Computed values

When zinc substituting for gallium in GaZr₃N₂ (space group P6₃/mmc) (1-in-6 replacement) is calculated with r2SCAN meta-GGA, the lattice constant a is 3.245 Å, the c lattice constant is 19.38 Å, the average nearest-neighbor distance at the 12-coordinate dopant site is 3.077 Å and the atomic volume change ΔΩ/Ω0 is 0.104 %. When Zn₄RhIrSi₂ (space group P-6m2) is calculated with r2SCAN meta-GGA, the lattice constant a is 4.039 Å, the c lattice constant is 8.242 Å, the density is 8.741 g/cm³, the mean nearest-neighbour distance is 2.479 Å and the minimum distance between any two atoms is 2.332 Å. When tungsten substituting for zirconium in ZrY₃O (space group R-3m) (1-in-7 replacement) is calculated with r2SCAN meta-GGA, the lattice constant a is 6.817 Å, the c lattice constant is 8.347 Å, the average nearest-neighbor distance at the 12-coordinate dopant site is 3.339 Å and the atomic volume change ΔΩ/Ω0 is -1.429 %. When In₆PtSr₂ (space group P-3m1) is calculated with r2SCAN meta-GGA, the lattice constant a is 6.514 Å, the c lattice constant is 6.402 Å, the density is 7.477 g/cm³, the mean nearest-neighbour distance is 2.930 Å and the minimum distance between any two atoms is 2.789 Å. We ran r2SCAN meta-GGA on copper substituting for tin in SnTi₃ (space group Pm-3m) (1-in-8 replacement) and found that its lattice constant a is 4.129 Å, its average nearest-neighbor distance at the 12-coordinate dopant site is 2.863 Å and its atomic volume change ΔΩ/Ω0 is -1.846 %. We ran r2SCAN meta-GGA on AlIr₂NbCa (space group I-4m2) and found that its lattice constant a is 4.170 Å, its c lattice constant is 11.10 Å, its density is 9.371 g/cm³, its mean nearest-neighbour distance is 2.693 Å and its minimum distance between any two atoms is 2.562 Å. When hafnium substituting for gallium in GaV₂C MAX phase (1-in-8 replacement) is calculated with r2SCAN meta-GGA, the lattice constant a is 2.909 Å, the c lattice constant is 13.05 Å, the average nearest-neighbor distance at the 12-coordinate dopant site is 2.859 Å and the atomic volume change ΔΩ/Ω0 is 1.595 %. We ran r2SCAN meta-GGA on Rh₅CrMg₂B₂ (space group P4/mbm) (remark: not the ground state) and found that its lattice constant a is 9.388 Å and its c lattice constant is 2.901 Å. When aluminum substituting for tin (site 1 of 2) in SnPbMgS₃ (space group P3m1) (1-in-8 replacement) is calculated with r2SCAN meta-GGA, the lattice constant a is 3.881 Å, the c lattice constant is 20.94 Å, the average nearest-neighbor distance at the 6-coordinate dopant site is 2.528 Å and the atomic volume change ΔΩ/Ω0 is -0.872 %. When VMgGe (space group P4/nmm) is calculated with DFT (PBEsol), the lattice constant a is 3.805 Å, the c lattice constant is 6.787 Å, the density is 4.998 g/cm³, the mean nearest-neighbour distance is 2.624 Å and the minimum distance between any two atoms is 2.556 Å. We ran r2SCAN meta-GGA on Al₂Ru₃Ta (space group P4/mmm) and found that its lattice constant a is 3.069 Å, its c lattice constant is 9.024 Å, its density is 10.51 g/cm³, its mean nearest-neighbour distance is 2.625 Å and its minimum distance between any two atoms is 2.588 Å. When Al₂AgLiSe₄ (space group I-4) is calculated with r2SCAN meta-GGA, the lattice constant a is 5.939 Å and the c lattice constant is 10.84 Å. When a (11-20)-cut slab of TaLaSi₃ (approximately 9 Å thick, indexed in the unit cell of the ordered structure) is calculated with DFT (PBEsol), the lattice constant a is 5.719 Å, the lattice parameter b is 10.70 Å, the mean nearest-neighbour distance is 2.553 Å and the thickness t measured between outermost atomic centres is 8.597 Å. When MgCd2Hg2Te5 (space group R3m) is calculated with HSE06 hybrid DFT, the lattice constant a is 4.632 Å, the c lattice constant is 56.54 Å, the density is 6.108 g/cm³, the mean nearest-neighbour distance is 2.829 Å and the minimum distance between any two atoms is 2.804 Å. We ran r²SCAN+rVV10 on tantalum substituting for tungsten (site 1 of 3) in W₃NbSe₆Te₂ (space group Pm) (1-in-6 replacement) and found that its lattice constant a is 5.922 Å, its lattice parameter b is 3.423 Å, its c lattice constant is 13.31 Å, its average nearest-neighbor distance at the 6-coordinate dopant site is 2.608 Å and its atomic volume change ΔΩ/Ω0 is 0.836 %. When lanthanum substituting for yttrium in Sc₇Y (space group Fm-3m) (1-in-4 replacement) is calculated with r2SCAN meta-GGA, the lattice constant a is 9.408 Å, the average nearest-neighbor distance at the 12-coordinate dopant site is 3.327 Å and the atomic volume change ΔΩ/Ω0 is 0.143 %. When titanium substituting for magnesium in magnesium orthogermanate (space group I4₁/amd) (1-in-8 replacement) is calculated with r2SCAN meta-GGA, the lattice constant a is 5.869 Å, the c lattice constant is 8.306 Å, the average nearest-neighbor distance at the 6-coordinate dopant site is 2.085 Å and the atomic volume change ΔΩ/Ω0 is 2.179 %. When aluminum substituting for tin in Nb₂ZrSnS₈ (space group P3m1) (1-in-4 replacement) is calculated with r²SCAN+D3(BJ), the lattice constant a is 3.508 Å, the c lattice constant is 23.25 Å, the average nearest-neighbor distance at the 6-coordinate dopant site is 2.423 Å and the atomic volume change ΔΩ/Ω0 is -1.966 %. When SrGa6 (space group P4/mmm) is calculated with DFT (PBEsol), the lattice constant a is 4.281 Å and the c lattice constant is 7.782 Å. When a sheet of Ac2SnAt2 is calculated with r2SCAN meta-GGA, the lattice constant a is 4.867 Å and the thickness t measured between outermost atomic centres is 7.978 Å. We ran r2SCAN meta-GGA on arsenic substituting for silicon in Fe₃Sc₂Si (space group P6₃/mmc) (1-in-6 replacement) and found that its lattice constant a is 5.007 Å, its c lattice constant is 8.084 Å, its average nearest-neighbor distance at the 6-coordinate dopant site is 2.545 Å and its atomic volume change ΔΩ/Ω0 is 0.502 %. We ran r2SCAN meta-GGA on Pd2In (space group Pnma) and found that its lattice constant a is 5.654 Å, its lattice parameter b is 4.238 Å and its c lattice constant is 8.273 Å. When calcium substituting for magnesium in Mg₄KSb₃ (space group P4/mmm) (1-in-16 replacement) is calculated with r2SCAN meta-GGA, the lattice constant a is 4.746 Å, the c lattice constant is 11.12 Å, the average nearest-neighbor distance at the 9-coordinate dopant site is 3.257 Å and the atomic volume change ΔΩ/Ω0 is 1.875 %. When ordered Mg₀.₅Cd₀.₅Se₀.₅Te₀.₅ (space group R3m) is calculated with r2SCAN meta-GGA, the lattice constant a is 4.429 Å and the c lattice constant is 21.76 Å. We ran r2SCAN meta-GGA on scandium substituting for lutetium (site 2 of 3) in Lu₃YLa₂O₉ (space group P3m1) (1-in-9 replacement) and found that its lattice constant a is 3.709 Å, its c lattice constant is 17.65 Å, its average nearest-neighbor distance at the 4-coordinate dopant site is 2.058 Å and its atomic volume change ΔΩ/Ω0 is -0.375 %. We ran r²SCAN+D3(BJ) on MgP₂H₁₀O₁₀ (space group P-1) and found that its lattice constant a is 5.079 Å, its lattice parameter b is 6.533 Å and its c lattice constant is 7.043 Å. In the lab, CdCl2 (hexagonal, R-3m) shows a density of 4.047 g/cm³ (298 K). When cadmium chloride (space group Fdd2) is calculated with DFT (PBEsol), the lattice constant a is 8.039 Å, the lattice parameter b is 8.040 Å, the c lattice constant is 11.35 Å, the density is 3.321 g/cm³, the mean nearest-neighbour distance is 2.468 Å and the mean nearest-neighbour (NN) distance of chlorine for a coordination number of 2 is 2.468 Å. We ran r2SCAN meta-GGA on carbon substituting for tin (next to 1 Ge and 3 Si) in ordered Si₀.₅Ge₀.₁₈₇₅Sn₀.₃₁₂₅ (space group P1) (1-in-10 replacement) and found that its lattice constant a is 4.056 Å, its lattice parameter b is 9.024 Å, its c lattice constant is 10.72 Å, its average nearest-neighbor distance at the 4-coordinate dopant site is 2.047 Å and its atomic volume change ΔΩ/Ω0 is -5.321 %. When lead substituting for germanium (site 1 of 3) in Ir₃La₂MgGe₄ (space group C222) (1-in-12 replacement) is calculated with r2SCAN meta-GGA, the lattice constant a is 6.167 Å, the lattice parameter b is 6.164 Å, the c lattice constant is 10.43 Å, the average nearest-neighbor distance at the 4-coordinate dopant site is 2.669 Å and the atomic volume change ΔΩ/Ω0 is 1.899 %. When Bi₄Ti₃Ca (space group Fmmm) is calculated with r2SCAN meta-GGA, the lattice constant a is 5.938 Å, the lattice parameter b is 10.38 Å and the c lattice constant is 25.31 Å. When bromine substituting for sulfur (next to 3 Mo) in ordered W₀.₅Mo₀.₅STe (space group R3m) (1-in-8 replacement) is calculated with r²SCAN+rVV10, the lattice constant a is 3.364 Å, the c lattice constant is 40.51 Å, the average nearest-neighbor distance at the 3-coordinate dopant site is 2.628 Å and the atomic volume change ΔΩ/Ω0 is 1.438 %. We ran r2SCAN meta-GGA on ZrSc₃O₆ (space group P2₁/m) and found that its lattice constant a is 8.510 Å, its lattice parameter b is 3.115 Å and its c lattice constant is 8.733 Å.